Task: estimate the PBE result for Li2UN2 (space group I41/amd).
Answer: D_calc 8.07 g/cc, energy relative to competing phases 189 meV/atom, cohesive energy per atom 4.77 eV atom⁻¹ and DOS at the Fermi level 0.93 per eV per atom

Task: estimate the PBE result for Li6NH3 (space group C2/c).
Answer: V/N 10.6 Å³ per atom

Q: What does HSE06 give for Zr₆CI₁₂ (space group R3̄, rhombohedral)?
A: The calculated smallest valence-to-conduction band separation at the same k-point is 0.71 eV.

Q: What does HSEsol give for AgAl₅Se₈ (space group Cm, monoclinic)?
A: The calculated Eg is 2.16 eV.

Task: estimate the r2SCAN+U result for Sr₂NiTaO₆ (space group R3̄, rhombohedral).
Answer: V/N 12.1 Å³ per atom

Q: What does r²SCAN give for BaRuSi (space group P4/nmm, tetragonal)?
A: The maximum on-site magnetic moment is 0.04 Bohr magnetons, the magnetization is 0.01 T and the Fermi-level spin polarization magnitude is 12 %.

Q: What does r²SCAN give for Li5Sr (space group P6/mmm)?
A: The heat of formation is 0.00 eV atom⁻¹.

Q: What does r²SCAN give for LiAlS₂ (lithium aluminum disulfide) (space group Pna2₁, orthorhombic)?
A: The ε_elec from r2SCAN is 3.99.